DFT results

We ran PBE on AgIn2 (space group P-3m1) and found that its formation energy is 0.01 eV per atom.
We ran LDA on In$_{3}$Au$_{5}$O$_{4}$ (space group C2/m) (remark: doubtful: it includes the strain energy of another functional's geometry) and found that its formation energy is -0.24 eV per atom.
When BaCaRu$_{2}$O$_{6}$ (space group I-42m) is calculated with PBE (remark: doubtful: it includes the strain energy of another functional's geometry), the formation energy is -1.68 eV per atom.
We ran PET-OMAD-S (machine-learned potential) on Ga5AlN6 (space group R3) and found that its formation energy is -0.76 eV per atom.
We ran vdW-DF2 on W$_{2}$MoO$_{9}$ (space group Cmmm) (remark: doubtful: it includes the strain energy of another functional's geometry) and found that its formation energy is -2.30 eV per atom.
When MgZnSn$_{2}$Sb$_{4}$ (space group I-4) is calculated with PBEsol, the formation energy is -0.05 eV per atom.
We ran PBE on Fe$_{2}$NO$_{5}$ (space group I4$_{1}$/amd) (remark: doubtful: it includes the strain energy of another functional's geometry) and found that its formation energy is -0.51 eV per atom.
When Hf$_{2}$W$_{3}$N$_{5}$ (space group P-6m2) is calculated with PET-OMat-S (machine-learned potential), the formation energy is -0.73 eV per atom.
Measurements on Ta2O5 (β) find a formation enthalpy of -489 kcal/mol (powder, 298.15 K, combustion bomb calorimetry). When Ta2O5 (space group Cmmm) is calculated with LDA, the formation energy is -3.32 eV per atom.
When Fe$_{3}$GaN (space group Pm-3m) is calculated with PET-OMat-S (machine-learned potential), the formation energy is -0.19 eV per atom.
We ran PET-MAD-S 1.6+D3(BJ) (machine-learned potential) on HfSnF$_{8}$ (space group P2) and found that its formation energy is -3.30 eV per atom.
We ran PET-OMat-S (machine-learned potential) on SnGe$_{8}$Si (space group Cm) and found that its formation energy is 0.03 eV per atom.
When MgZnS$_{2}$ (space group R3m) is calculated with PBEsol, the formation energy is -1.10 eV per atom.
We ran rev-vdW-DF2 on CTe3O (space group Cm) and found that its formation energy is 0.42 eV per atom.
When cadmium hafnate (CdHfO$_{3}$) (space group C2/m) is calculated with PBEsol, the formation energy is -2.46 eV per atom.
We ran SevenNet-l3i5 (machine-learned potential) on HfZrO4 (space group P-4m2) and found that its formation energy is -3.40 eV per atom.
When CrFePtNi (space group P4mm) is calculated with PBE, the formation energy is -0.05 eV per atom.
We ran r²SCAN on In4AsPN2 (space group P-42m) (remark: doubtful: it includes the strain energy of another functional's geometry) and found that its formation energy is -0.05 eV per atom.
When RuNiAl$_{2}$ (space group Fm-3m) is calculated with PBE, the formation energy is -0.67 eV per atom.
When ZrSSe (space group P3m1) is calculated with rev-vdW-DF2, the formation energy is -1.60 eV per atom.
When WZr7N8 (space group P-3m1) is calculated with PET-OMat-S (machine-learned potential), the formation energy is -1.29 eV per atom.
We ran MACE-MPA-0 (machine-learned potential) on CaMn$_{2}$PAs (space group I4mm) (remark: doubtful: it relaxed to a cell whose proportions differ from the given one's by over 8%) and found that its formation energy is -0.71 eV per atom.
We ran PET-OMat-S (machine-learned potential) on Na$_{3}$CaYSe$_{4}$ (space group P-43m) and found that its formation energy is -1.29 eV per atom.
When GeSi$_{2}$C$_{3}$ (space group P3m1) is calculated with r²SCAN (remark: doubtful: it includes the strain energy of another functional's geometry), the formation energy is 0.51 eV per atom.